First-principles data

Q: What does WC give for Ag2AlGaS4 [I-4]?
A: The hole mass (harmonic mean over directions) is 0.534 m_e.